| crystal | space group | case | method | maximum first-shell C–neighbour separation r_max [Å] | average transverse strain [%] |
|---|---|---|---|---|---|
| WTa3Hf2C6 | #5 | -1% uniaxial strain along [100] | GGA-PBE | 2.286 | 0.246 |